Computed values

| Compound | Space group | System | Method | Result | expt. |
|---|---|---|---|---|---|
| Sc₆FeCu₅O₁₃ | P3m1, no. 156 | - | r2SCAN+U | volume 12.7 Å³/atom | - |
| Ag3ZrNbS5 | Cm | - | r2SCAN+rVV10 | volume 19.8 Å³/atom | - |
| ZrSc₂Te₅ | P1, no. 1 | spin polarization neglected | r2SCAN+rVV10 | formation energy -1.18 eV/atom | - |
| rock-salt AgBr | Fm-3m | (100) surface | r2SCAN | ionization energy 5.65 eV | AgBr (Fm-3m): ionisation energy = 6 eV (p-type) |
| Be₂C | P6₃mc, no. 186 | - | r2SCANh | formation energy -0.27 eV/atom | Be2C (Fm-3m): formation enthalpy = -117.2 kJ/mol (298 K) |
| BeLu₂O₄ | C2/m, no. 12 | - | a learned potential, at 300 K with vibrations, on a structure that the potential relaxed and DFT didn't | volume at 300 K with vibrations by a learned potential 9.91 Å³ per atom | - |
| ScLa₃Ge₃ | P2₁/c, no. 14 | - | r2SCAN | formation energy -0.93 eV/atom | - |
| CdI₂Cl₃ (1̄11) | P1̄, no. 2 | - | r2SCAN+rVV10 | surface energy 0.19 J/m2 | - |
| SnFeSe₂O₆ | P2₁/c, no. 14 | - | r2SCAN+U+rVV10 | net magnetic moment 0.00 μB/atom | - |
| Bi₂Ag₂O₃ | P1, no. 1 | - | r2SCAN+rVV10 | density 9.21 g/cm³; energy above competing phases 75 meV/atom; cohesive energy 3.74 eV/atom; states at Fermi level 0.09 per eV per atom | - |
| GeV₂O₆ | P4₂/mnm, no. 136 | - | r2SCAN+U | bulk modulus 262 GPa | - |
| HfCu₆O₈ | Fm3̄m, no. 225 | - | r2SCAN+U | density 5.90 g/cm³ | - |